Calculations on a neutral Hf vacancy (site 1 of 2) in Hf3TiN2 (Amm2) (24-atom cell, from the pure elements) with LDA (remark: doubtful: it includes the strain energy of another functional's geometry) yield a ΔEf of 4.2 eV.
With r2SCAN, we obtain for the neutral point defect V(Ti) (site 3 of 4) in Ti₃Te₅ (P-1, No. 2) (32-atom cell, Te-rich) a ΔEf of 0.2 eV.
With r2SCAN, we obtain for a neutral Al vacancy in Fe2GaAl (Fm-3m) (32-atom cell, from the pure elements) (remark: doubtful) a ΔEf of 0.1 eV.
Calculations on a neutral Ti vacancy in TiNb5C3 (R3) (36-atom cell, from the pure elements) with SevenNet-0 (machine-learned potential) yield a ΔEf of 4.1 eV.
With TM, we obtain for the neutral point defect In(Sb) (site 3 of 3) in In₃AlAsSb₃ (P3m1, No. 156) (32-atom cell, from the pure elements) (remark: doubtful: it includes the strain energy of another functional's geometry) a ΔEf of 1.5 eV.
Calculations on a neutral Br vacancy (site 1 of 2) in NaAg2SbBr6 (R3) (30-atom cell, from the pure elements) with r2SCAN yield a ΔEf of 2.5 eV.
Calculations on the neutral point defect V(Se) (site 3 of 7) in Ti₂Sn₂SSe₇ (P3m1, No. 156) (36-atom cell, from the pure elements) with vdW-DF-C09 (remark: doubtful: it includes the strain energy of another functional's geometry) yield a ΔEf of 1.2 eV.
With PET-OMat-S (machine-learned potential), we obtain for the neutral point defect V(As) (site 2 of 3) in GaAl₅As₃Sb₃ (Pm, No. 6) (24-atom cell, from the pure elements) a ΔEf of 3.6 eV.